First-principles data

## c-boron nitride
LDA results
total-energy difference E − E_P63/mmc: -66.18 meV/atom

## MoN (space group C2/m)
PET-OMAD-S (machine-learned potential) results
remark: doubtful: it includes the strain energy of another functional's geometry
total-energy difference E − E_P63/mmc: 264.6 meV/atom

## iron(II) selenide (space group Fm-3m)
r2SCAN results
remark: not the ground state; doubtful: it includes the strain energy of another functional's geometry
total-energy difference E − E_P63/mmc: 64.69 meV/atom

## carbon (space group R-3)
SCC-DFTB (tight binding) results
total-energy difference E − E_P63/mmc: 908.6 meV/atom

## iron(II) sulfide (space group P-62c)
SevenNet-l3i5 (machine-learned potential) results
remark: doubtful: it includes the strain energy of another functional's geometry
total-energy difference E − E_P63/mmc: -0.44 meV/atom

## cubic barium zirconate (space group Pm-3m), optimized from Pm-3m input geometry
PBEsol results
total-energy difference E − E_P63/mmc: -65.00 meV/atom

## strontium oxide (space group P63/mmc), wurtzite input cell
rigid-ion Morse (force field) results
total-energy difference E − E_P63/mmc: 63.13 meV/atom

## sodium oxide (space group Pnma)
WC results
remark: doubtful: it includes the strain energy of another functional's geometry
total-energy difference E − E_P63/mmc: -91.12 meV/atom

## Mn3Ge (space group Pm-3m)
AM05 results
remark: doubtful: it includes the strain energy of another functional's geometry
total-energy difference E − E_P63/mmc: 30.07 meV/atom

## copper(II) selenide (space group P63/mmc), atoms initially in the NiAs-type arrangement
PW91 results
remark: doubtful: it includes the strain energy of another functional's geometry
total-energy difference E − E_P63/mmc: 73.60 meV/atom

## Cu (space group I4/mmm)
AM05 results
remark: doubtful: it includes the strain energy of another functional's geometry
total-energy difference E − E_P63/mmc: 38.32 meV/atom

## hcp Ag (space group P63/mmc), started as hcp
LDA (VWN) results
remark: doubtful: it includes the strain energy of another functional's geometry
total-energy difference E − E_P63/mmc: 1.97 meV/atom

## molybdenum phosphide (space group P4/nmm)
TPSS results
remark: doubtful: it includes the strain energy of another functional's geometry
total-energy difference E − E_P63/mmc: 139.7 meV/atom

## BC8 tin
GFN1-xTB (tight binding) results
total-energy difference E − E_P63/mmc: 40.17 meV/atom

## delta′-niobium nitride, atoms initially in the NiAs-type arrangement
LDA results
remark: doubtful: it includes the strain energy of another functional's geometry
total-energy difference E − E_P63/mmc: 138.9 meV/atom

## TiSb (space group F-43m)
PET-OMAD-S (machine-learned potential) results
total-energy difference E − E_P63/mmc: 832.9 meV/atom

## hafnium nitride (space group P63/mmc), atoms initially in the NiAs-type arrangement
PET-MAD-S 1.6 (machine-learned potential) results
total-energy difference E − E_P63/mmc: 352.5 meV/atom

## indium monosulfide (space group C2/m)
LDA (VWN) results
remark: doubtful: it includes the strain energy of another functional's geometry
total-energy difference E − E_P63/mmc: -9.59 meV/atom

## nickel antimonide (space group F-43m)
PET-OMat-S (machine-learned potential) results
total-energy difference E − E_P63/mmc: 457.6 meV/atom

## C15 MgZn2 (space group Fd-3m), geometry optimized from trigonal R32
RPBE results
remark: doubtful: it includes the strain energy of another functional's geometry
total-energy difference E − E_P63/mmc: 1.36 meV/atom

## tausonite (STO)
PBEsol+U results
remark: doubtful: it includes the strain energy of another functional's geometry
total-energy difference E − E_P63/mmc: -55.23 meV/atom

## indium monoselenide (space group P63/mmc), wurtzite input cell
optB88-vdW results
remark: doubtful: it includes the strain energy of another functional's geometry
total-energy difference E − E_P63/mmc: 152.8 meV/atom

## alpha-sodium disulfide
TPSS results
remark: doubtful: it includes the strain energy of another functional's geometry
total-energy difference E − E_P63/mmc: 4.23 meV/atom

## rock-salt ZrN (space group Fm-3m)
PET-OMat-S (machine-learned potential) results
total-energy difference E − E_P63/mmc: -46.39 meV/atom